Computed values

Q: What does r2SCAN + Boltzmann transport with electron-phonon scattering give for LiAg$_{2}$Ge (space group No. 225) (remark: this method missed its lab check on Hall coefficients for a constant mean free path; the phonons aren't converged)?
A: The low-field ordinary Hall constant at 295 K (positive if hole-like) is 1.19 ×10⁻¹⁰ m³/C and the μ$_{Hall}$ (T = 295 K, e-ph scattering only) is 9.0 cm² V⁻¹ s⁻¹.

Q: What does r2SCAN + Boltzmann transport with a constant relaxation time give for YOsB$_{2}$ (space group No. 62) (r2SCAN-relaxed structure, b < a < c) (remark: this method missed its lab check on Hall coefficients for a constant mean free path; a component's sign depends on the scattering that is assumed)?
A: The weak-field ordinary Hall coefficient at 295 K with the magnetic field along the a axis is -16.7 ×10⁻¹⁰ m³/C, the ordinary R$_{H}$ at 295 K (H ∥ b, low-field limit, negative if electron-like) is -7.51 ×10⁻¹⁰ m³/C, the low-field ordinary R$_{H}$ (295 K, H ∥ c) is -7.64 ×10⁻¹⁰ m³/C and the ordinary Hall coefficient R$_{0}$ in the weak-field limit at 295 K, averaged over directions (negative for electron-like carriers) is -10.6 ×10⁻¹⁰ m³/C.

Task: estimate the PBEsol + Boltzmann transport with a constant mean free path result for Au$_{2}$Ga (space group No. 36) (after r2SCAN structural relaxation, unit cell with a < c < b) (remark: the same calculation in r2SCAN missed its lab check).
Answer: weak-field ordinary Hall coefficient at 295 K with the magnetic field along the a axis -2.72 ×10⁻¹⁰ m³/C, ordinary R$_{H}$ at 295 K (H ∥ b, low-field limit, negative if electron-like) 5.05 ×10⁻¹⁰ m³/C, low-field ordinary R$_{H}$ (295 K, H ∥ c) 8.59 ×10⁻¹⁰ m³/C and ordinary Hall coefficient R$_{0}$ in the weak-field limit at 295 K, averaged over directions (negative for electron-like carriers) 3.64 ×10⁻¹⁰ m³/C

Task: estimate the PBEsol + Boltzmann transport with a constant relaxation time result for TlCu4S3 (space group P4/mmm) (r2SCAN structure) (remark: the same calculation in r2SCAN missed its lab check on Hall coefficients for a constant mean free path; so anisotropic that a polycrystal's value can lie far from the mean).
Answer: weak-field ordinary Hall coefficient at 295 K with the magnetic field along the a axis 1.18 ×10⁻¹⁰ m³/C, low-field ordinary R$_{H}$ (295 K, H ∥ c) 4.30 ×10⁻¹⁰ m³/C and ordinary Hall coefficient R$_{0}$ in the weak-field limit at 295 K, averaged over directions (negative for electron-like carriers) 2.22 ×10⁻¹⁰ m³/C

Q: What does HSE06 + Boltzmann transport with a constant relaxation time give for Zr$_{5}$Pb$_{3}$Si (space group No. 193) (structure optimized with r2SCAN) (remark: the same calculation in r2SCAN missed its lab check on Hall coefficients for a constant mean free path; the mean Hall coefficient's sign depends on the scattering that is assumed)?
A: The weak-field ordinary Hall coefficient at 295 K with the magnetic field along the a axis is -1.71 ×10⁻¹⁰ m³/C, the low-field ordinary R$_{H}$ (295 K, H ∥ c) is -1.61 ×10⁻¹⁰ m³/C and the ordinary Hall coefficient R$_{0}$ in the weak-field limit at 295 K, averaged over directions (negative for electron-like carriers) is -1.68 ×10⁻¹⁰ m³/C.

Q: What does PBEsol + Boltzmann transport with a constant mean free path give for BaAl$_{2}$Si$_{2}$ (space group No. 63) (after r2SCAN structural relaxation, unit cell with a < c < b) (remark: the same calculation in r2SCAN missed its lab check)?
A: The weak-field ordinary Hall coefficient at 295 K with the magnetic field along the a axis is 3.18 ×10⁻¹⁰ m³/C, the ordinary R$_{H}$ at 295 K (H ∥ b, low-field limit, negative if electron-like) is -25.8 ×10⁻¹⁰ m³/C, the low-field ordinary R$_{H}$ (295 K, H ∥ c) is -0.372 ×10⁻¹⁰ m³/C and the ordinary Hall coefficient R$_{0}$ in the weak-field limit at 295 K, averaged over directions (negative for electron-like carriers) is -7.68 ×10⁻¹⁰ m³/C.

Task: estimate the LAK + Boltzmann transport with a constant relaxation time result for CsCl-type ScZn (structure optimized with r2SCAN) (remark: the same calculation in r2SCAN missed its lab check on Hall coefficients for a constant mean free path; the mean Hall coefficient's sign depends on the scattering that is assumed).
Answer: low-field ordinary Hall constant at 295 K (positive if hole-like) 1.21 ×10⁻¹⁰ m³/C

Q: What does r2SCAN + Boltzmann transport with a constant relaxation time give for YMgPd (space group No. 189) (structure optimized with r2SCAN) (remark: this method missed its lab check on Hall coefficients for a constant mean free path; the mean Hall coefficient's sign depends on the scattering that is assumed; so anisotropic that a polycrystal's value can lie far from the mean)?
A: The weak-field ordinary Hall coefficient at 295 K with the magnetic field along the a axis is -0.930 ×10⁻¹⁰ m³/C, the low-field ordinary R$_{H}$ (295 K, H ∥ c) is -8.74 ×10⁻¹⁰ m³/C and the ordinary Hall coefficient R$_{0}$ in the weak-field limit at 295 K, averaged over directions (negative for electron-like carriers) is -3.53 ×10⁻¹⁰ m³/C.

Task: estimate the r2SCAN + Boltzmann transport with a constant relaxation time result for HfNi$_{4}$As$_{2}$ (space group No. 136) (structure optimized with r2SCAN) (remark: this method missed its lab check on Hall coefficients for a constant mean free path).
Answer: weak-field ordinary Hall coefficient at 295 K with the magnetic field along the a axis 1.19 ×10⁻¹⁰ m³/C, low-field ordinary R$_{H}$ (295 K, H ∥ c) 2.83 ×10⁻¹⁰ m³/C and ordinary Hall coefficient R$_{0}$ in the weak-field limit at 295 K, averaged over directions (negative for electron-like carriers) 1.74 ×10⁻¹⁰ m³/C

Q: What does r2SCAN + Boltzmann transport with a constant mean free path give for Cr3Si-type Zr$_{3}$Hg (structure optimized with r2SCAN) (remark: this method missed its lab check)?
A: The low-field ordinary Hall constant at 295 K (positive if hole-like) is 3.29 ×10⁻¹⁰ m³/C.

Task: estimate the PBEsol + Boltzmann transport with a constant relaxation time result for SrCu$_{2}$Si$_{2}$ (space group No. 139) (structure optimized with r2SCAN) (remark: the same calculation in r2SCAN missed its lab check on Hall coefficients for a constant mean free path).
Answer: weak-field ordinary Hall coefficient at 295 K with the magnetic field along the a axis 0.830 ×10⁻¹⁰ m³/C, low-field ordinary R$_{H}$ (295 K, H ∥ c) -0.054 ×10⁻¹⁰ m³/C and ordinary Hall coefficient R$_{0}$ in the weak-field limit at 295 K, averaged over directions (negative for electron-like carriers) 0.535 ×10⁻¹⁰ m³/C

Q: What does r2SCAN + spin-orbit coupling + Boltzmann transport with a constant relaxation time give for famatinite Cu3SbS4 (space group I-42m) (r2SCAN structure) (remark: the same calculation in r2SCAN missed its lab check on Hall coefficients for a constant mean free path; it has a gap, or nearly one, in some functional, so may be no metal; the mean Hall coefficient's sign depends on the scattering that is assumed)?
A: The weak-field ordinary Hall coefficient at 295 K with the magnetic field along the a axis is -40.0 ×10⁻¹⁰ m³/C, the low-field ordinary R$_{H}$ (295 K, H ∥ c) is -75.0 ×10⁻¹⁰ m³/C and the ordinary Hall coefficient R$_{0}$ in the weak-field limit at 295 K, averaged over directions (negative for electron-like carriers) is -51.7 ×10⁻¹⁰ m³/C.